DFT results

- SiO2: α-quartz with 1 N and 2 Si added, and 1 O removed, in charge state −1, structure 9ffeb9: PBEsol E − E_initial -5.76 eV